{"formula": "VW2CN2", "sg": "Amm2", "xc": "LDA", "volume per atom [A^3/atom]": 9.5}
{"formula": "Ti2TaMoSi4", "sg": "Pmm2", "xc": "PET-OMAD-S (machine-learned potential)", "volume per atom [A^3/atom]": 14.7}